DFT results

Crystal; Space group; Theory; Theoretical direct band gap [eV]; Theoretical band-gap energy (incl. SOC) [eV]
BaGa2Se4; No. 70; HSE06 hybrid DFT; 2.97; 2.85